When the Cu-In-Sn compound CuInSn (space group I4mm) (at 2 GPa) is calculated with r²SCAN, the mean atomic volume is 20 Å³/atom.
In the lab, AgCl (Fm-3m) shows a Poisson's ratio of 0.415 (rock salt, 293 K, Hill average of single-crystal constants, ultrasonic pulse), a longitudinal speed of sound of 3.114 km/s (rock salt, 295 K, Hill average of single-crystal elastic constants, ultrasonic pulse), a transverse speed of sound of 1.194 km/s (rock salt, 293 K, Hill average of single-crystal constants, ultrasonic pulse) and a Debye temperature of 183 K (298 K, calorimetric, room temperature fit). We ran GGA-PBEsol on rock-salt AgCl (space group Fm-3m) and found that its isotropic Poisson ratio (VRH) is 0.436, its longitudinal sound velocity v_l (polycrystalline) is 3.381 km s⁻¹, its S-wave velocity of the polycrystalline material is 1.138 km s⁻¹ and its Debye temperature Θ_D from the average sound velocity is 141.4 K.
When the magnesium lanthanum titanium oxide MgLa2TiO6 (space group P2_1/c) is calculated with GGA-PBE, the minimum first-shell coordination distance d_min of O is 1.970 Å and the maximum distance from O to its first-shell neighbors is 2.103 Å.
We ran PET-MAD-S 1.6 (machine-learned potential) on the yttrium aluminum nitride Y2Al5N7 (space group R-3m) and found that its Hill-averaged shear modulus G_H is 141.1 GPa, its E_VRH is 347.2 GPa, its elastic tensor component C11 is 419.7 GPa, its elastic tensor component C12 is 148.8 GPa, its elastic tensor component C13 is 65.84 GPa and its elastic tensor component C33 is 530.7 GPa.
We ran SCAN on the lead rhodium oxide Pb2Rh2O5 (space group P4/mmm) and found that its mean density of states in a window of roughly ±0.2 eV centred on E_F is 0.468 states/eV per atom, its spin polarisation near the Fermi level is -70.07 % and its largest atomic spin magnetic moment is 0.942 Bohr magnetons.
As measured, ScAlO3 (perovskite, Pnma) has a shear modulus of 140 GPa (isotropic aggregate value). We ran GGA-PBEsol on ScAlO3 (scandium aluminate) (space group R3c) and found that its directionally averaged hole effective mass (harmonic mean) is 1.085 m0, its Hill-averaged shear modulus G_H is 103.3 GPa, its E_VRH is 262.4 GPa, its elastic tensor component C11 is 382.5 GPa and its elastic tensor component C12 is 177.4 GPa.
Experiment gives HgTe (F-43m) a band gap of 0.0 eV (300 K). We ran GW (G0W0 from PBE) on cinnabar mercuric telluride and found that its theoretical bandgap energy is 1.1 eV.
When face-centered cubic ruthenium metal is calculated with GGA-PBE, the mean density of states in a window of roughly ±0.2 eV centred on E_F is 1.052 states/eV per atom and the mean carrier speed at the Fermi energy is 6.952 10⁵ m/s.
When P (phosphorus) (space group Cmce) (+1% biaxial strain in the (010) plane, other dimensions held) is calculated with TPSS, the mean density of states in a window of roughly ±0.2 eV centred on E_F is 0.035 states/eV per atom.
We ran GGA-PBE on Sn3Si2C3 (space group Amm2) (at 9 GPa) and found that its mean density of states in a window of roughly ±0.2 eV centred on E_F is 0.383 states/eV per atom.
When In3Al4P3As4 (space group R3m) (-1.6% uniaxial strain along [0001]) is calculated with LDA (remark: doubtful: it includes the strain energy of another functional's geometry), the E_strain is 0.424 meV per atom.
As measured, MnSi (P213) has a density of 5.9 g/cm³ (given as specific gravity) and a = 4.56 Å (cubic). We ran GGA-PBEsol on B20 manganese monosilicide and found that its mass density is 6.170 g/cm³, its average nearest-neighbor distance is 2.260 Å, its a-axis lattice constant is 4.471 Å and its ⟨d⟩ from the Mn site to its 13 NNs is 2.558 Å.
When Bi2AuCuS4 (space group Pm) (-0.75% biaxial strain in the (001) plane) is calculated with GGA-PBEsol, the maximum distance from Bi to its first-shell neighbors is 3.418 Å and the strain along the (001) plane normal is 0.861 %.
We ran GGA-PBEsol on In3BN4 (space group Cm) (remark: doubtful: it includes the strain energy of another functional's geometry) and found that its formation energy per atom is 0.0 eV per atom.
We ran rVV10 on Mg4ZrN4 (space group P-43m) (+1.5% biaxial strain in the (001) plane, other dimensions held) and found that its theoretical smallest direct gap is 2.579 eV.
When AgHP2O6 (space group R32) is calculated with MACE-MPA-0 (machine-learned potential) (remark: without LO-TO splitting), the ω_max(Γ) is 1187 1/cm.